Calculated properties

Q: What does r²SCAN+rVV10 give for the band of the Al-O stretch of O bonded to Al and Hf (mixed with the symmetric N-C stretch of CH3 bonded to N; Hf-O stretch of O bonded to Al and Hf; one mode per cell) at the reacting site after the step Al-O-H* + Hf(NMe2)4 → Al-O-Hf(NMe2)3* + HNMe2 (earlier: AlMe3 monomer binds at O-H and loses Me as CH4, then H2O replaces the grafted group's Me with OH, releasing CH4 (twice)) on SiO2(101) (α-cristobalite, 4.9 single silanols/nm²) (1.6 nm² cell) (remark: not checked against measurements; the product may have lower forms)?
A: The infrared intensity per cell for polarization perpendicular to the surface is 76 km/mol.

Task: estimate the HISS result for interstitial carbon close to the interface of nitridated SiO2 on the polar faces of 4H-SiC (2.2 Å into the amorphous SiO2 from interface 2, the C face, (000-1), of 4H-SiC against nitrided SiO2, bonded to 1 O + 1 Si at charge +2, bonded to 1 O + 2 Si at charge -2) (remark: one site in one model; includes a wider rearrangement of the stack; its rebonding leaves an atom further out short of a bond; the defect moves or rebonds away from this site; not converged with the cell's size; the same calculation in HSE06 missed its lab check).
Answer: effective correlation energy U (negative for negative-U behavior), charge state 0 3.01 eV and effective correlation energy U (negative for negative-U behavior), charge state -1 -0.03 eV

Task: estimate the PBEsol on HSE06 geometries result for the complex formed by an Y dopant on an Al site and a Si dopant on an Al site in wurtzite AlN (#186) (charge 0, spin 1/2, about C1 symmetry, nucleus: Al with 4 N at 1.88 to 1.90 Å, 3.12 Å from the atom with the most spin).
Answer: quadrupole coupling constant CQ(²⁷Al) -2.39 MHz and ∫(ρ↑ − ρ↓) dV over the atom's Voronoi cell 0.019 electrons

Q: What does one-shot HSE06 on r²SCAN+rVV10 orbitals and geometries give for a free-standing GeO2(101) thin film (rutile, P42/mnm, 10 cation layers) (bare) (remark: this method missed its lab check; the k-mesh can miss a band edge)?
A: The IP (bulk VBM, average of both sides) is 8.65 eV.

Q: What does DFT (r2SCAN) give for Si on Al's site next to interstitial H in rhombohedral LaAlO3 (R-3c) (charge 0)?
A: The Bader charge of one O atom 1.1 Å from the defect center is -1.50 e, the Bader charge of one O atom 1.7 Å from the defect center is -1.56 e, the Bader charge of one O atom 2.2 Å from the defect center is -1.56 e, the average Bader charge of 2 La atoms 2.4 Å from the defect center is 2.08 e, the Bader charge of one O atom 2.5 Å from the defect center is -1.56 e and the Bader charge of one Al atom 2.7 Å from the defect center is 2.51 e.

Q: What does hybrid DFT (HSE06) give for a Ge atom (bonded to 1 Si at 2.42 Å and 2 Ge at 2.48 to 2.49 Å; 2.0 Å from the defect's centre; 6.1 Å into the Si0.5Ge0.5 from the interface) at a Si vacancy (charge -2; 4.9 Å into the Si0.5Ge0.5 from the interface) in a stack of heteroepitaxial Si0.5Ge0.5 on Si(001) constrained to the substrate's in-plane lattice constant (remark: one small model of the interface)?
A: The ground-state intrinsic atomic orbital charge q_IAO of Ge is -0.20 e.

Task: estimate the ωB97M-V/SMD//B3LYP-D4 with no outer waters and a literature proton hydration energy result for the acid dissociation [Au(HSO4)(OH)(H2O)2]⁺ ⇌ [Au(SO4)(OH)(H2O)2] + H⁺ in water (ligand, in any protonation state: sulfate) (remark: this method missed its lab check; the method's mean absolute error on like measurements is 4.1 log units).
Answer: −log Ka at 25 °C -11.0 and standard molar Gibbs energy of reaction at 25 °C -62.9 kJ mol⁻¹

Task: estimate the PBEsol on r²SCAN geometries result for F on S's site at the intrinsic stacking fault on (111) in ZnS (F-43m) (charge +1) (remark: not checked against measurements).
Answer: dopant segregation energy at the site closest to the fault plane, taken from the side of the polar fault with the lower dopant energy, negative values meaning segregation is favored -0.012 eV and dopant segregation energy at the most favorable site near the fault, taken from the side of the polar fault with the lower dopant energy, negative values meaning segregation is favored -0.026 eV

Task: estimate the CCSD(T) with measured sublimation enthalpies and rev-vdW-DF2's formation energy of the solid result for the reaction TiBr4(g) + 6 SiH2I2(g) → TiSi2(s) + 4 SiBrI3(g) + 6 H2(g).
Answer: heat of reaction at 298 K (ΔH) -0.69 eV

Q: What does optB86b-vdW on r²SCAN geometries give for interstitial W in V2AlC (P63/mmc) (remark: not checked against measurements; it pushes an atom of Al off its site)?
A: The E_sol(W) vs. bulk W is 4.54 eV.

Task: estimate the r²SCAN ΔSCF result for the complex formed by an interstitial Cu atom and an Al dopant on a Hf site in baddeleyite-type HfO2 (charge 0, atom: Cu with 5 O at 1.99 to 2.21 Å, 1 Al at 2.42 Å and 2 Hf at 2.80 to 2.82 Å, part of the defect) (remark: such values missed their lab check, which had only other elements).
Answer: Cu 2p binding energy minus that of copper substituting for hafnium in charge state -3 2.13 eV, Cu 2p BE shift due to initial-state effects, relative to the Cu-on-Hf defect at q = -3 2.31 eV and core-hole screening contribution to the Cu 2p binding-energy shift with respect to substitutional Cu_Hf with charge -3 -0.18 eV

Task: estimate the hybrid DFT (HSE06) result for a C dopant on an O site in tetragonal PbTiO3 (on the 2c site with 2 Ti neighbours at a mean 1.97 Å) (remark: an unsure finite-size correction; the host's gap is unsure).
Answer: (+4/+6) defect level above the top of the valence band 1.41 eV and (+4/+6) defect level below the bottom of the conduction band 1.70 eV

Task: estimate the HISS result for an interstitial O2 molecule in amorphous In-Ga-Zn oxide (In:Ga:Zn = 2:1:2) (Fermi level at the conduction band minimum, against O2 gas) (remark: a learned potential made the glass; not checked against measurements, and a related check on crystals missed; without dispersion).
Answer: standard deviation σ of ΔEf(q = -2) over sites adjoining voids 0.42 eV

Q: What does DFT (r2SCAN) give for an interstitial P atom in cubic Mo3Al (#223) (most stable site, P next to 3 Mo and 2 Al, host Mo displaced off the lattice sites)?
A: The P LVM energy (lowest of 3 modes, fixed host) is 37 meV, the P vibrational energy ħω (middle of three modes, frozen host lattice) is 40 meV and the energy of the highest of the three local vibrational modes of P in a frozen host lattice is 73 meV.

Task: estimate the r²SCAN on r²SCAN+rVV10 geometries result for a W atom (in F4W; bonded to 4 F, and to 2 O of the surface) of the adsorbed product of the step O-H* + O-WF5* → (O)2WF4* + HF (earlier: WF6 binds at O-H and loses F as HF) on amorphous InGaZnO4 with 6.9 OH groups/nm² (coverage 0.86 per nm²) (remark: one small patch, and a learned potential made the glass; the surface is metastable, as it has a lower form; the product may have lower forms).
Answer: ground-state partial charge on W from Bader analysis 3.27 e

Task: estimate the ωB97M-V/SMD//B3LYP-D4 with no outer waters result for the aqueous conversion of [Pb(C2H5O7P2)(H2O)3]⁻ (roughly square pyramidal, singlet, ligand bound by 2 phosphoryl O, protonated at alcohol O and phosphoryl O) to [Pb(C2H5O7P2)]⁻ (trigonal pyramidal, singlet, ligand bound by 3 phosphoryl O, protonated at alcohol O and phosphoryl O) (balanced by liquid water; ligand, in any protonation state: 1-hydroxyethane-1,1-diphosphonate) (remark: not checked against measurements).
Answer: ΔG° at 25 °C -25.6 kJ mol⁻¹

Task: estimate the result of a mean-field microkinetic model on RPBE//rev-vdW-DF2 (worse than guessing on published processes) for thermal ALD of Ti5Si3 on Si/Ti-terminated Ti5Si3(0001) from Ti(CH3CH(CH3)O)4, then SiCl4, then H2 (doses: 10 Pa for 2 s then 100 Pa for 10 s then 100 Pa for 10 s, with 5 s purges) (remark: this model missed its lab check; the model has no sink for the precursor's carbon, so any that stays limits growth; some by-products' volatility is assumed; etching; that may be false, as this functional puts deposition too far uphill).
Answer: net per-cycle Si growth at 400 °C -0.73 atoms/nm² and net per-cycle Ti growth at 400 °C -1.2 atoms/nm²

Task: estimate the r²SCAN+rVV10 on rev-vdW-DF2 geometries result for an ordered monolayer of the amine C18H39N (R-NH2 → RNH2*, R = octadecyl) on bare tetragonal W2N(001), of the β-Mo2N type (remark: not checked against measurements; the uncoated surface has a lower, rebuilt form; a small difference, which magnifies errors).
Answer: reaction energy ΔEr per molecule inserted into the monolayer (from 3.64 to 5.46 molecules/nm², negative if downhill) -2.4 eV

Task: estimate the binary-encounter-Bethe (BEB) theory on Hartree-Fock orbitals with an ωB97M-V threshold result for gaseous Co(CF3)(CO)3 (name: tricarbonyl(trifluoromethyl)cobalt) (remark: not checked against measurements; its ionization threshold is unsure; a ground state's spin is unsure).
Answer: rate coefficient for ionization by electron impact (Maxwell–Boltzmann distribution, k_BT_e = 2 eV) 1.6e-16 m³/s, rate coefficient for ionization by electron impact (Maxwell–Boltzmann distribution, k_BT_e = 3 eV) 1.2e-15 m³/s, rate coefficient for ionization by electron impact (Maxwell–Boltzmann distribution, k_BT_e = 5 eV) 9.1e-15 m³/s and rate coefficient for ionization by electron impact (Maxwell–Boltzmann distribution, k_BT_e = 10 eV) 6.2e-14 m³/s

Task: estimate the HSE06 on r²SCAN+rVV10 geometries result for AlN (wurtzite), Ca content 8.33% and Ti content 8.33% of cation sites ((0001) film at -1% biaxial strain, one quasi-random Al40Ca4Ti4N48 cell, lowest unconstrained path found for polarization reversal in 48 formula units) (remark: not checked against measurements).
Answer: energy barrier for polarization reversal 82.3 meV per formula unit

Task: estimate the DFT (r2SCAN) result for an O atom (of a hydroxyl; neighbours Ga at 1.96 Å (which has 4 O), Ga at 2.23 Å (5 O), In at 2.38 Å (6 O); H at 0.970 Å; 0.97 Å from the defect) at an O vacancy holding two H (charge +2; as one H on metal and a hydroxyl; the missing O was bonded to 3 Ga; nearest metals Ga at 1.8 Å, Ga at 2.3 Å, Ga at 2.7 Å, Ga at 3.0 Å and Ga at 3.0 Å) in a-InGaO (In:Ga = 1:2) (remark: not checked against measurements; a learned potential made the glass; without the cell's charged background, about 0.2 eV higher per unit of positive charge; with the core hole its sign may differ).
Answer: ΔEB(O 1s, initial state) with respect to the pristine-film O average 0.90 eV and initial-state O 1s core-level binding energy shift relative to the same atom in the defect-free structure 1.73 eV

Task: estimate the LAK on r²SCAN geometries result for an O atom (bonded to 4 Zn; 3.81 Å from the defect) at an O vacancy holding two H (charge +2; as one H on metal and a hydroxyl; the missing O was bonded to 4 Zn; nearest metals Zn at 1.8 Å, Zn at 1.9 Å, Zn at 2.1 Å, Zn at 2.4 Å and Zn at 3.4 Å) in a-GaZnO (Ga:Zn = 1:2) (remark: such values missed their lab check; a learned potential made the glass).
Answer: oxygen-17 quadrupolar coupling C_Q -1.25 MHz

Task: estimate the harmonic transition-state theory on RPBE//rev-vdW-DF2 result for MoF6* → MoF5* + F* on Mo(110) already carrying 10.7 × 10¹⁴ CO/cm² (1.12 nm² cell) (remark: any barrier to entering the layer is left out; may be too fast, as any rise to the separated fragments isn't counted).
Answer: log10 of the reactive sticking coefficient at 300 °C, neglecting site blocking by the layer -25.9

Q: What does r²SCAN on HSE06 geometries give for a Co dopant on a Hf site in ordered Hf0.5Zr0.5O2 (#7) (polar orthorhombic phase, Hf and Zr in alternate (001) planes, charge +1, spin 1, about C1 symmetry, nucleus: Co with 6 O at 1.85 to 1.95 Å, part of the defect and with the most spin) (remark: a lower, rearranged state exists; the ground state is unsure)?
A: The ∫(ρ↑ − ρ↓) dV over the atom's Voronoi cell is 0.972 electrons.